According to r2SCAN+rVV10//rev-vdW-DF2, HCOOH* → CHOH* + O* on acac-precovered Rh(111) (1.9 acac/nm²) (1.57 nm² cell, acac: acetylacetonate) (remark: the same calculation in rev-vdW-DF2 missed its lab check on clean surfaces' barriers; the barrier may be too high, as the path starts above the reactants' lowest state; the slab's lower magnetic state isn't used) has a forward activation barrier from the adsorbed reactant of 1.13 eV, an Ea of the reverse step, with the products adsorbed apart as the reference of 1.01 eV and an ETS − E(gas-phase reactant) of 0.12 eV. At the RPBE ΔSCF on r2SCAN+rVV10 geometries level, a C atom (bonded to H and 2 C, and to Ru of the surface; C-C 1.44 to 1.48 Å, C-surface Ru 2.17 Å; one of 2 alike) of intact adsorbed Mo(C6H6)2 on bare Ru(0001) (coverage 0.99 per nm²) (remark: not checked against measurements; partly dissociated, with a bond stretched by over 18%; at best metastable, as a reacted form is lower) shows a core-level C 1s binding-energy shift (relative to C bonded to H, 2 C and Mo in gaseous Mo(C6H6)2, after adding the adsorbate-free surface's work function) of -1.17 eV. At the r2SCAN ΔSCF on r2SCAN+rVV10 geometries level, a surface Zr atom (bonded to 6 O, and to F of the adsorbate; 0.9 Å below the adsorbate-free surface's top heavy atom; one of 3 alike) beside reacted SF4 (split into F3S (on O and Zr) and F (on Zr)) on clean (-111) face of ZrO2 in the monoclinic phase (at a coverage of 0.75/nm²) (remark: its lab check passed, but had no case like this; its calibration, in a metal, may not carry over; other products may be lower; less sure for a transition metal in a compound) shows a Zr 3d5/2 binding energy (referenced to the vacuum level of the adsorbate-free surface, calibrated to one measured line) of 186.81 eV. According to ωB97M-V/C-PCM//B3LYP-D4, Ge–N bond cleavage in GeF3-NHGe(OH)3 (a cluster model of an oxidized germanium nitride surface) by OH⁻ in aqueous solution (3 extra explicit H2O, [etchant] = 1 M, associative pathway) (remark: this method missed its lab check; in ωB97M-V/SMD it lies below a neighboring minimum, so is no barrier from that side) has a free energy at 25 °C of the second activated complex (2 hydrogen transfers) relative to the sum of the individual reactant free energies of -52.4 kJ/mol and a relative Gibbs energy of the third transition state (Ge-O bond formation, 25 °C, separated reactants = 0) of -102.1 kJ/mol. According to r2SCAN+rVV10, adsorbed Si2H6 on clean InP(110) (associative (non-dissociative) adsorption at 0.68 nm⁻²) (remark: this method missed its lab check) has an adsorbate binding energy Eb (more negative = stronger binding) of -0.63 eV. According to PW6B95-D3(BJ)//ωB97X-D3(BJ), the product complex of the gas-phase protolysis YCp3 + HCl → YCp2Cl + CpH (singlet state) (remark: not checked against measurements) has a H_rel (298 K, separated reactants as zero) of -99.9 kJ/mol. According to r2SCAN+rVV10, a rearranged form of fluorinated monoclinic HfO2(-111), with F, after adsorbing 3.1 HF per nm² (1.31 nm² cell) (remark: a rebuilt layer, which a real surface needn't reach) has a VBM of the upper half of the slab vs. vacuum of -9.12 eV and a LUMO energy of the top half of the slab with respect to the vacuum level of -3.55 eV. According to r2SCAN+rVV10//rev-vdW-DF2, HCOOH* → CHOH* + O* on acac-precovered Ir(111) (3.1 acac/nm²) (1.61 nm² cell, acac: acetylacetonate) (remark: the same calculation in rev-vdW-DF2 missed its lab check on clean surfaces' barriers; the layer rearranges into a lower form than its reference; the layer has a lower arrangement that the search missed; counts from the reactant's rearranged layer; the top may be too high, as its layer is in a higher form than the reactant's; the search may have missed a lower arrangement of the layer) has a forward activation barrier from the adsorbed reactant of 1.56 eV and an Ea of the reverse step, with the products adsorbed apart as the reference of 0.60 eV. At the r2SCAN+rVV10 level, the band of the rock of CH2 bonded to C and N (mixed with the rock of CH3 bonded to C; the highest in wavenumber of 3 such; 2 modes per cell) at the reacting site after the step O-H* + Hf(NEt2)4 → O-Hf(NEt2)3* + HNEt2 on α-cristobalite SiO2(101) with 4.9 single silanols per nm² (1.6 nm² cell) (remark: the product may have lower forms) shows a portion of the band attributable to the stated motion of 42 %. According to r2SCAN+rVV10, the band of the antisymmetric Si-C stretch of C bonded to four Si (mixed with the rock of SiH3 bonded to Si; rock of SiH2 bonded to C and Si; the lower in wavenumber of 2 such; one mode per cell) at the reacting site after the step Si2H6(g) → Si2H5* + H* (at the two atoms of one dimer (bare Si and bare C)) on clean Si(001)-2×1 (2.4 nm² cell) (remark: the product may have lower forms; less sure, as it couples to atoms that were held) has a portion of the band attributable to the stated motion of 26 %. At the HSE level, the Cu_Hf defect in zircon-type HfSiO4 (charge -1, spin 1, about C2v symmetry, nucleus: Cu with 6 O at 1.99 to 2.18 Å, part of the defect and with the most spin) (remark: transition-metal guests' couplings missed their lab check; much of the isotropic part may be the PAW potential's error; the orbital term is left out, and may be large) shows an isotropic ⁶³Cu HFCC of -258 MHz. According to r2SCAN with HSE06 band edges, Pd on In's site in wurtzite InN (P63mc) (remark: a lower state may be missing; a further charge may be stable; this method missed its lab check) has a maximum stable charge state of 3 e. At the harmonic transition-state theory on r2SCAN+rVV10//rev-vdW-DF2 level, the decomposition of chemisorbed or physisorbed CHN(CH)CHCHN to surface-bound CHN(C)CHCHN and H on Co/Si-terminated CoSi2(110) (remark: the same calculation in rev-vdW-DF2 missed its lab check on barriers) shows a log10(kf/s⁻¹) at 200 °C of 4.3, a log10(kf/s⁻¹) at 300 °C of 5.8 and a log10(kf/s⁻¹) at 400 °C of 6.9. At the RPBE//r2SCAN+rVV10 level, the etch reaction HfF4(s) + 4 iPrOH(g) → Hf(OiPr)4(g) + 4 HF(g) of bulk HfF4 crystal (C2/c) (remark: only r2SCAN+rVV10 has a lab check's verdict) shows a net reaction energy per atom removed of 2.70 eV. According to LAK on r2SCAN geometries, a Ga atom (bonded to 4 O; 3.48 Å from the defect) at an O vacancy (charge 0; the missing O was bonded to 2 Ga and 1 Zn; nearest metals Ga at 1.5 Å, Ga at 1.7 Å, Zn at 2.5 Å, Ga at 3.5 Å and Ga at 3.8 Å) in amorphous Ga-Zn mixed oxide with a molar Ga-to-Zn ratio of 1:1 (remark: such values missed their lab check; a learned potential made the glass) has a ⁷¹Ga C_Q of 11.5 MHz. At the RPBE//r2SCAN+rVV10 level, the reaction Cl(g) + H* → HCl(g) (abstraction by a radical) at a surface Sn atom next to Ge on Ge(001)-(2×1):H (lateral cell area of 2.56 nm²) (remark: not checked against measurements) shows an energy of the separated products relative to the separated reactants of -1.87 eV, a reaction energy to the adsorbed product state, referenced to the separated reactants, before desorption of -1.74 eV and an energy needed to release the adsorbed product into the gas phase of -0.13 eV. According to r2SCAN+rVV10 on rescaled r2SCAN geometries, B bound to the N vacancy in Nb4N3 (I4/mmm) (lowest-energy N site, B with 6 Nb neighbours, incl. vacancy formation energy, B from B2H6 with H2 as by-product, μ(N) from elemental N) (remark: not checked against measurements; a site further from the vacancy may bind it more) has a solution energy E_sol excluding zero-point energy of 1.93 eV and a dissolution energy with r2SCAN zero-point correction of 1.62 eV. According to r2SCAN+rVV10, parallel bilayer MoSi2N4 sliding AbBcBbA BcCaCcB → AbBcBbA CaAbAaC (sites lettered from the bottom, anions in capitals) (vertical pressure Pz = 2 GPa, site labels in bottom-up order, uppercase anions) (remark: not checked against measurements) has a monolayer 2D elastic constant C11 of 579.1 N/m and a monolayer 2D elastic constant C12 of 167.3 N/m. According to ωB97X-D3(BJ), the gas-phase insertion Ta(CH3)3Cl2 + GeH2 → Ta(GeH2Cl)(CH3)3Cl (remark: the bond is only partly broken in the product) has a Ta···Cl distance for the cleaved bond in the product of 2.68 Å, a product Mayer bond order for the broken tantalum–chlorine bond of 0.42, a d(Ta–Ge) of the new bond in the product of 2.81 Å, a Mayer bond order of the new Ta-Ge bond in the product of 0.46, a d(Ge–Cl) of the new bond in the product of 2.29 Å and a Mayer bond order of the new Ge-Cl bond in the product of 0.75. According to rev-vdW-DF2, CHCCHCC adsorbed on (110)-oriented, Al/Co-terminated CoAl after predeposition of 14.3 Al atoms per nm² (lateral cell area: 0.91 nm²) (remark: the surface itself rearranges) has a work function change upon adsorption, ΔΦ of 0.11 eV and a highest adsorbate normal-mode frequency (harmonic approximation) of 2994 1/cm. At the r2SCAN+rVV10//rev-vdW-DF2 level, adsorbed HCHO on Al-terminated Ni2Al3(10-11) (remark: the same calculation in rev-vdW-DF2 missed its lab check) shows an adsorption energy ΔE_ads (exothermic negative) of -2.79 eV and a formation energy referenced to gas-phase CH4, H2O and H2 of -0.18 eV. According to ωB97M-V//PBE0-D3(BJ), the gas-phase reaction NbCl5(NMe3) → NbCl5 + NMe3 (remark: not checked against measurements) has a Gibbs free energy of reaction at 298 K and 1 bar of 47 kJ/mol, a Gibbs free energy of reaction at 500 K and 1 bar of 14 kJ/mol and a Gibbs free energy of reaction at 700 K and 1 bar of -17 kJ/mol. According to r2SCAN on HSE06 geometries, a nearest-neighbor Mn_Ga–In_Ga pair in wurtzite GaN (charge +1, spin 3/2, about C1 symmetry, nucleus: Ga with 4 N at 1.93 to 2.01 Å, 3.18 Å from the atom with the most spin) has a CQ(⁶⁹Ga) of 16.8 MHz and a net spin within the atom's Voronoi cell of 0.008 electrons. According to r²SCAN, Fe on Ru's site in RuSi (Pm-3m) (remark: not checked against measurements) has a heat of solution of iron (references: bulk Fe and bulk Ru) of 1.13 eV.